Calculations on a Ga atom (with a share of the trapped electrons; neighbours O at 1.94, 1.94 and 2.08 Å; nearest metal Ga at 2.37 Å; 0.96 Å from the defect) at an O vacancy (charge 0; the missing O was bonded to 2 Ga and 1 Zn; nearest metals Ga at 1.0 Å, Ga at 2.0 Å, Zn at 2.4 Å, Zn at 3.1 Å and Zn at 3.6 Å) in amorphous InGaZnO_x (In/Ga/Zn molar ratio 1/3/6) with DFT (r2SCAN) (remark: not checked against measurements; a learned potential made the glass; with the core hole its sign may differ) yield a Ga 1s BE shift (initial state only) vs. mean Ga BE of the defect-free film of 0.49 eV and an initial-state Ga 1s core-level binding energy shift relative to the same atom in the defect-free structure of 0.41 eV. Calculations on a Ga atom (bonded to 5 O; 3.53 Å from the defect) at an O vacancy holding two H (charge +2; as one H on metal and a hydroxyl; the missing O was bonded to 1 Ga and 3 Zn; nearest metals Zn at 1.8 Å, Zn at 1.9 Å, Ga at 2.2 Å, Zn at 2.9 Å and Ga at 3.3 Å) in amorphous In-Ga-Zn oxide (In:Ga:Zn = 1:3:2) with DFT (r2SCAN) (remark: not checked against measurements; a learned potential made the glass; without the cell's charged background, about 0.2 eV higher per unit of positive charge; with the core hole its sign may differ) yield a Ga 1s BE shift (initial state only) vs. mean Ga BE of the defect-free film of -0.16 eV and an initial-state Ga 1s core-level binding energy shift relative to the same atom in the defect-free structure of 0.11 eV. Calculations on a Ga atom (bonded to 4 O; 2.87 Å from the defect) at interstitial H (charge -1; as H on metal; nearest metals Ga at 1.5 Å, Ga at 2.3 Å, Ga at 2.9 Å, Ga at 3.3 Å and In at 3.4 Å) in amorphous In-Ga-O with In:Ga = 1:5 with DFT (r2SCAN) (remark: not checked against measurements; a learned potential made the glass; usually not the lowest form at this charge; without the cell's charged background, about 0.2 eV higher per unit of positive charge; with the core hole its sign may differ) yield a Ga 1s BE shift (initial state only) vs. mean Ga BE of the defect-free film of -0.06 eV and an initial-state Ga 1s core-level binding energy shift relative to the same atom in the defect-free structure of -0.03 eV. With DFT (r2SCAN), we obtain for a Ga atom (bonded to 5 O; to 4 O without the defect; 2.74 Å from the defect) at an O vacancy (charge +2; the missing O was bonded to 1 In, 1 Ga and 1 Zn; nearest metals Zn at 2.2 Å, In at 2.4 Å, Ga at 2.7 Å, Ga at 3.2 Å and Ga at 3.8 Å) in amorphous In-Ga-Zn oxide (In:Ga:Zn = 1:4:1) (remark: not checked against measurements; a learned potential made the glass; without the cell's charged background, about 0.2 eV higher per unit of positive charge; with the core hole its sign may differ) a Ga 1s BE shift (initial state only) vs. mean Ga BE of the defect-free film of 0.35 eV and an initial-state Ga 1s core-level binding energy shift relative to the same atom in the defect-free structure of 0.28 eV.